Simulation summary

Formula & Symmetry & Theory & Remark & Result \\
\hline
HfNbSe4 & P2/m & DFT (LDA) & - & density of electronic states g(E) within roughly 0.2 eV on either side of the Fermi level 0.431 states/eV per atom \\
Mn2SbPb & P-6m2 & PET-OMat-S (machine-learned potential) & without LO-TO splitting & top zone-centre optical mode 208 cm-1 \\
RuFe5Pt2 & Cmmm & DFT-PBE & - & volume 13 A^3/atom \\
MnCoPd3Cu3 & P-4m2 & SevenNet-l3i5 (machine-learned potential) & - & K_0 145 GPa \\